Computed values

Formula & System & Functional & Remark & Result \\
\hline
hydroxylated ($\bar{1}$11) face of monoclinic-phase HfO$_2$ with singly coordinated OH at 2.3 nm⁻² and bridging OH at 2.3 nm⁻² & band of the bend of OH bonded to two Hf (the 2nd highest in wavenumber of 5 such; 2 modes per cell) at the reacting site after the step O-H* + HfI4 → O-HfI3* + HI, 1.3 nm² cell & DFT (PBEsol) & such values missed their lab check in r2SCAN+rVV10; the product may have lower forms & intensity-weighted ⟨ν̃_harm⟩ 1021 1/cm \\
amorphous Si3N4 with 4.3 NH2 and 4.3 NH per nm² & band of the symmetric N-H stretch of hydrogen-bonded NH2 bonded to Si (mixed with the antisymmetric N-H stretch of weakly hydrogen-bonded NH2 bonded to Si; one mode per cell), 1.2 nm² cell & rev-vdW-DF2 & such values missed their lab check in r2SCAN+rVV10; one small patch, and a learned potential made the glass & ω$_{harm}$ 3408 1/cm \\
bare Si(001)-2×1 & band of the wag of SiH2 bonded to Ge and Si (mixed with the twist of SiH2 bonded to Ge and Si; one mode per cell) at the reacting site after the step Si2H6(g) → Si2H5* + H* (at the two atoms of one dimer (bare Si and bare Ge)), 2.4 nm² cell & rev-vdW-DF2 & the product may have lower forms & ω$_{harm}$ 617 1/cm \\
cadmium telluride & H interstitial defect, charge +1, C3v symmetry, local vibrational mode: the highest of 2, mainly a stretch of Te-H & RPBE at r2SCAN's lattice & - & harmonic wavenumber for a supercell of 64 lattice sites with single-k-point sampling 1965 1/cm \\